V_O defect in the interface region of a-Al2O3 on a-In3GaZn2O8 (0.1 Å from interface 1 in a-In3GaZn2O8, coordinated by 1 Al, 1 Ga and 1 In) was studied in HSE06 (remark: one site in one model; this method missed its lab check), where its Fermi-contact term A_iso for In-115, atom of highest spin density, q = +1 equals 7331.4 MHz.
Within PBEsol, a Cu monomer on a pseudomorphic Co monolayer supported on Cu(111) (remark: the added element's arrangement is assumed) is found to have a closest Co separation at the energetically most favourable adsorption site of 2.34 angstrom, an adatom z coordinate at its ground-state site, with the clean surface's topmost atom at z = 0 of 1.77 angstrom, a Bader charge at the preferred adsorption site of 0.01 e, an adatom spin moment magnitude (Hirshfeld) at the preferred adsorption site of 0.13 μB and a hcp versus fcc hollow energy difference, hcp minus fcc of -0.014 eV.
Within PBE0-D3(BJ)//ωB97X-D3(BJ), the gas-phase dissociative ionization e⁻ + GeH3(OSiMe3) → GeH3⁺ + OSiMe3 + 2 e⁻ (remark: not checked against measurements) is found to have a thermochemical threshold E_th(0 K) of 12.26 eV.
Within transition-state theory on HSE06-D3(BJ)//r²SCAN+rVV10, the reaction O-H* + HfCp(OMe)3 → O-Hf(OMe)3* + CpH (HfCp(OMe)3 = (cyclopentadienyl)trimethoxohafnium) on m-ZrO2(-111) hydroxylated with 4.5 bridging OH nm⁻² (at a gas pressure of 10 Pa, in a 1.33 nm² simulation cell) (remark: r2SCAN+rVV10 missed its lab check on sticking probabilities) is found to have a log10(k_−1/s⁻¹) for the reverse step at 250 °C of 5.0 and a log10 of the reactive sticking probability at 250 °C of 0.0.
Within ωB97M-V//ωB97X-D3(BJ), the gas-phase dissociation CHF=CF⁻ → CHFC + F⁻ (parent molecule: 1,2-difluorovinyl radical) (remark: not checked against measurements) is found to have an E_diss at 0 K of 3.01 eV.
AlMe3 adsorbed on bare tetragonal SrTiO3(001), SrO-ended (molecularly adsorbed at 0.83 per nm²) was studied in ωB97M-V//r²SCAN+rVV10 (remark: not checked against measurements; the real surface's reconstruction is left out; counts from the monomer, though the vapour can be largely dimers), where its electronic adsorption energy ΔE_ads, exothermic negative equals -3.23 eV.
Within r²SCAN ΔSCF on r²SCAN+rVV10 geometries, an F atom (bonded to W; accepting an H bond from O; one of 4 alike) of intact adsorbed WOF4 on α-cristobalite SiO2(101) with 4.9 single silanols per nm² (coverage 0.61 per nm²) (remark: not checked against measurements) is found to have a F 1s binding energy minus that of F bonded to W in gaseous WOF4 of -1.21 eV, an initial-state F 1s chemical shift referenced to W-bonded F in the free WOF4 molecule of -0.42 eV and a screening contribution to the F 1s binding energy shift with respect to F bound to W in gaseous WOF4 of -0.79 eV.
Within harmonic transition-state theory on rev-vdW-DF2, the reaction cyclo[C(CC)CCHCCHCH]* → cyclo[C(CC)CCCCHCH]* + H* on Ru(10-11) (remark: this method missed its lab check on barriers) is found to have a log10 k_fwd (s⁻¹) at 200 °C of 4.2, a log10 k_fwd (s⁻¹) at 300 °C of 5.8, a log10 k_fwd (s⁻¹) at 400 °C of 7.0 and a base-10 logarithm of the per-site reverse rate constant in s⁻¹ at 300 °C and unit coverages of 7.1.
Within r²SCAN+rVV10//rev-vdW-DF2, *BF2 → *BF + *F over Mo(321) (remark: not checked against measurements) is found to have a reaction energy with each species adsorbed separately of -1.29 eV.
Within r²SCAN, slip by 1/6[11-2] on (111) in SiC [F-43m] (in the glide set) (remark: not checked against measurements) is found to have an unstable stacking fault energy γ_usf with relaxation only normal to the slip plane of 3069 mJ/m², a fractional slip displacement at the energy maximum, relaxed only along the plane normal of 0.5, a τ_max (relaxed only along the normal) of 54.93 GPa and a generalized stacking fault energy (GSFE) at the end of the slip path, relaxed only normal to the fault plane of 16.4 mJ/m².
HfO2:Ba (Pca2₁, 3.12% cation-site substitution, 1.56% of O sites vacant for charge balance) (ε_biax = -3%, (001) film, one Hf31BaO63 SQS, monodomain, axes: 1 long, 3 along P (P = 0 in fluorite)) was studied in r²SCAN+rVV10, where its frozen-ion elastic constant C33 equals 460 GPa.
Within LAK on r²SCAN geometries, 3C-SiC:N (F-43m, 0.926% of C sites, [N] = 4.5×10²⁰ cm⁻³) (periodic dopants in the neutral charge state, lattice vectors of the r2SCAN-relaxed undoped host, spin-orbit effects omitted) (remark: not checked against measurements) is found to have a Fermi level relative to the conduction band minimum of 0.285 eV.
Within r²SCAN+rVV10, a free-standing (111) film of 5 cation layers cut from monoclinic (P21/c) Hf0.5Zr0.5O2 (Hf and Zr in alternate planes, with 3 NH3 taken up on each face per 49 Å² cell) (remark: not checked against measurements; sensitive to the arrangement of H) is found to have an average bond length of 3-fold coordinated O at the surface with the higher vacuum level of 2.13 angstrom, a mean QTAIM charge of O coordinated by 3 cations at the surface with the higher vacuum level of -1.32 e, an average bond length of 4-fold coordinated O at the surface with the higher vacuum level of 2.20 angstrom, a mean QTAIM charge of O coordinated by 4 cations at the surface with the higher vacuum level of -1.35 e, an average cation–OH bond length for OH coordinated to 2 cations on the higher-vacuum-level face of 2.17 angstrom and a mean q_Bader of OH bound to 2 cations (face with higher E_vac) of -0.72 e.
The reaction Al(CH3)3* → Al vacancy + Al(CH3)3(g) at a top Al atom (originally bonded to 3 F and 3 O) on fluorinated α-Al2O3(0001), with 10.2 F per nm² (in a rebuilt form of the surface, 1.37 nm² cell) was studied in rev-vdW-DF2//r²SCAN+rVV10 (remark: not checked against measurements; a state may be metastable; the starting site has a lower form; the surface has many rebuilt forms, and lower ones may exist), where its energy cost of releasing the etch product from the surface into the gas phase equals 2.80 eV.
Within HSE06, the self-trapped-hole peroxide state (q = +2) in a-In-Ga-Zn-O with In:Ga:Zn = 2:3:1 (on atoms within a few Å of an O site at the top of the valence band, originally bonded to Ga at 1.90 Å, Zn at 1.96 Å, In at 2.09 Å, Fermi level at the conduction band minimum, against the perfect film) (remark: a learned potential made the glass; not checked against measurements, and a related check on crystals missed; one site in one model) is found to have a defect formation energy, q = +2 of 3.66 eV.
Within ωB97M-V//ωB97X-D3(BJ), the gas-phase dissociation MoO2(OEt)⁺ → MoO(OEt) + O⁺ (remark: not checked against measurements) is found to have an E_diss at 0 K of 11.38 eV.
An O atom (bonded to 1 In and 2 Ga; 2.74 Å from the defect) at an O vacancy holding one H (charge -1; as H on metal; the missing O was bonded to 2 Ga and 1 Zn; nearest metals Ga at 1.6 Å, Zn at 1.6 Å, Ga at 1.9 Å, Zn at 3.6 Å and Ga at 3.8 Å) in amorphous InGaZnO4 (a-InGaZnO4) was studied in r²SCAN (remark: such values missed their lab check; a learned potential made the glass; metals trap two of the electrons, and in HSE06 such forms are almost never as stable as charge +1; includes a lasting rearrangement of the glass), where its nuclear quadrupole coupling constant C_Q of ¹⁷O equals 5.91 MHz and its η_Q equals 0.45.
Within HSE06 on r²SCAN+rVV10 geometries, ZrO2:Y (Pca2₁, 6.25% cation-site substitution, 1.56% of O sites vacant for charge balance) ((001) film, +1% biaxial strain, Zr30Y2O63 SQS cell, homogeneous polarization switching with polar and spacer layers interchanged) is found to have a theoretical VBM–CBM gap (at the transition state) of 5.2 eV.
Within scalar-relativistic ωB97M-V, an isolated pair of neutral Al and Pd atoms (lowest electronic state found, head-on collision, by centre-of-mass energy) (remark: not checked against measurements) is found to have a closest-approach distance at 1 eV of 1.693 angstrom, a closest-approach distance at 3 eV of 1.610 angstrom, a closest-approach distance at 10 eV of 1.443 angstrom, a closest-approach distance at 30 eV of 1.239 angstrom, a closest-approach distance at 100 eV of 0.995 angstrom and a closest-approach distance at 300 eV of 0.757 angstrom.
Within HSE06, the Cu–Zn complex (Cu_i–Zn_Si) in c-Si (lowest-energy configuration for each charge state) (remark: the spin is unsure) is found to have a lowest eigenvalue of the elastic dipole tensor in charge state +1, with the Fermi level at the VBM (positive for lattice expansion) of 2.4 eV, an elastic dipole tensor, middle principal component, q = +1, E_F at VBM, positive if the defect expands the lattice of 2.4 eV and a largest elastic dipole eigenvalue at charge +1, Fermi energy at the valence-band maximum (positive if the lattice expands) of 12.3 eV.
A C atom (in C6H15NSi; bonded to 3 H and C; one of 3 alike) of reacted SiH3(NiPr2) (split into C6H16NSi (on W) and H (on W)) on bare W(110) (coverage 0.88 per nm²) was studied in PBEsol ΔSCF on r²SCAN+rVV10 geometries (remark: not checked against measurements; other products may be lower; the hole is probably overscreened in this small cell; a charge-transfer final state, so the main line may lie higher), where its chemical shift of the carbon 1s binding energy relative to C with 3 H and one C as neighbours in SiH3(NiPr2) vapour after adding the work function of the surface without adsorbate equals -0.28 eV.
Within r²SCAN with HSE06 band edges + a polaron self-interaction correction, interstitial F in wurtzite GaN [P63mc] (in the growth that favours it most, with chemical potentials relative to the elements of -3.79 eV for F) (remark: a lower state may be missing; not checked against measurements) is found to have a formation energy (charge 0, Fermi level at VBM) of 4.93 eV.
heavily gallium-doped 4H-SiC (P6_3mc) with 1.56% carbon-site substitution (7.6×10²⁰ cm⁻³) (neutral dopant in a periodic supercell, hexagonal site with 4 Si neighbors, undoped r2SCAN lattice parameters, 3m site symmetry, without SOC) was studied in LAK on r²SCAN geometries (remark: not checked against measurements; another form is close in energy, and other methods may prefer it), where its shift of the lowest majority-spin VBM-derived level upon doping equals -0.133 eV, its majority-spin VB edge spectral weight in the lowest split component equals 79 %, its energy of the second-lowest majority-spin VBM-derived level relative to the undoped VBM equals 0.962 eV and its majority-spin spectral weight carried by the second-lowest level arising from the splitting of the valence band maximum (VBM) equals 17 %.
The (101) surface of NiSi [Pnma] (outer planes as cut: Si/Si/Si/Ni at depths of 0.0/0.7/1.4/1.5 Å, axes: 5.2 × 3.4 × 5.6 Å) was studied in rev-vdW-DF2 (remark: not checked against measurements), where its vacuum work function equals 5.1 eV. As measured, NiSi (Pnma) has a work function of 4.84 eV (approximate value).
interstitial Sb in amorphous SiO2 (charge state q = +3, lowest-energy site per supercell, averaged over supercells) was studied in r²SCAN (remark: a learned potential made the glass), where its electrons lost by Sb according to Bader charge analysis equals 2.09 e and its net magnetic moment (spin) equals 0 μB.
hexagonal LiIr [P-6m2, hexagonal] (r2SCAN-optimized geometry) was studied in r²SCAN + spin-orbit coupling + Boltzmann transport with a constant relaxation time (remark: the same calculation in r2SCAN missed its lab check on Hall coefficients for a constant mean free path; so anisotropic that a polycrystal's value can lie far from the mean; numerically unsure, as it hardly conducts in one direction), where its 295 K ordinary Hall coeff. (low field, B along a, − for electrons, + for holes) equals 2.85 ×10⁻¹⁰ m³/C, its initial slope dρ_H/dB of the ordinary Hall resistivity at 295 K for B ∥ c (negative if electron-like) equals 3.75 ×10⁻¹⁰ m³/C and its orientation-averaged normal Hall coefficient at 295 K (low field, negative for n-type conduction) equals 3.15 ×10⁻¹⁰ m³/C.
Within PBEsol, rutile TiO2 with 2 Ti replaced by Sc and 1 oxygen vacancy in a supercell of 8 formula units ((101) epilayer commensurately strained on MoO2, most stable atomic arrangement identified, sp. gr. P1, crystallographic axes of ideal rutile) (remark: not checked against measurements) is found to have an a of 4.631 angstrom, a lattice parameter b of 4.849 angstrom, a c lattice parameter of 3.020 angstrom, a V/Z of 33.80 Å^3 and a maximum deviation of the cell angles from 90° of 4.2 deg.
Within ωB97M-V/C-PCM//B3LYP-D4, the aqueous cleavage of the Si-O bond of Si(OSiH3)2(CH3)-OSiH3 (a cluster model of a low-k organosilicate) by water (helped by HF) (3 further explicit waters, etchant at 1 mol/L, direct path with no adduct) (remark: this method missed its lab check) is found to have a Gibbs free energy barrier at 25 °C (largest rise from the reactants or any preceding minimum) of 114.5 kJ/mol and a log10 of the Eyring rate constant per bond (s⁻¹) at 25 °C and 1 M etchant of -7.3.
Within RPBE on r²SCAN geometries, Nb substituting for Ni at the (112) antiphase boundary in cubic NiAl [Pm-3m, cubic] (one half-crystal displaced by 1/2[11-1] relative to the other) (remark: not checked against measurements; may be too low, as whole planes slid) is found to have a segregation energy at the site closest to the fault plane (negative = bound) of -1.039 eV.
near-interfacial O_i defect in an a-HfO2/a-InGaZnO4 stack (1.8 Å into the amorphous HfO2 from interface 1, bonded to 3 Hf at charge +2, bonded to 1 Ga + 2 Hf + 1 In at charge -2, Fermi level at the VBM of amorphous InGaZnO4, against O2 molecules) was studied in HSE06 (remark: one site in one model; the defect moves or rebonds away from this site; not checked against measurements), where its formation energy (q = +1) equals -0.46 eV, its formation energy (q = 0) equals 0.65 eV and its formation energy (q = -1) equals 3.61 eV.
the surface reaction Ta(NH)I4(ads) + H(ads) → Ta(NH)I3(ads) + HI(ads) on N-terminated ε-TaN(10-11) was studied in harmonic transition-state theory on rev-vdW-DF2 (remark: this method missed its lab check on barriers; a much lower path may exist; a reactant or product has no intact minimum), where its log10(k_f/s⁻¹) at 200 °C, per site at unit coverages equals -16.4, its log10(k_f/s⁻¹) at 300 °C, per site at unit coverages equals -11.2 and its log10(k_f/s⁻¹) at 400 °C, per site at unit coverages equals -7.4.
Interstitial C at the intrinsic stacking fault on (111) in Au [Fm-3m] was studied in r²SCAN (VASP) (remark: not checked against measurements), where its segregation energy at the lowest-energy site in the fault (negative = bound) equals -0.250 eV.